Computed values

rev-vdW-DF2//r²SCAN+rVV10 predicts that the etch step (*CH2)2(*O)SiF + HF(g) + NH3(g) → (*CH2)2SiF2 + *OH + NH3(g) (HF breaking the Si-O back bond, with NH3 as the proton's relay; CH2 in place of two of the site's O neighbours) on hydroxylated α-cristobalite SiO₂(101) (4.9 OH/nm², single silanols) (1.63 nm² cell) (remark: not checked against measurements; a better way to the gas may need less) has a desorption energy of the gaseous product of 0.50 eV.